Computed values

MoO$_2$(a) → MoO(a) + O(a) on the Mo(321) surface with a preadsorbed silicon density of 16.2 atoms/nm², 1.11 nm² surface supercell | rev-vdW-DF2 (remark: this method missed its lab check on clean surfaces' barriers; the barrier may be far too high, as the path may not begin at the reactant's lowest pose; the saddle has no imaginary mode on a rigid slab) | reverse barrier referenced to the products adsorbed separately 1.52 eV | change in transition-state energy from the clean surface, with both energies relative to the gas 2.18 eV
the reaction Ru(PF3)5* → Ru(PF3)4* + PF3* on Ru(0001) precovered with 7.5 O per nm², 1.59 nm² cell | r2SCAN+rVV10//rev-vdW-DF2 (remark: the same calculation in rev-vdW-DF2 missed its lab check on clean surfaces' barriers; an adsorbed state may be short-lived) | reverse barrier referenced to the products adsorbed separately 2.78 eV